{"formula": "Al-doped Σ5 (210)[001] symmetric tilt grain boundary of bcc W", "case": "W substitutional site, 1.0 Å off the boundary plane, 1 solute/0.90 nm²", "xc": "DFT (r2SCAN)", "remark": "this method missed its lab check", "segregation energy ΔE_seg from a bulk W substitutional site (negative if bound) [eV]": -0.32}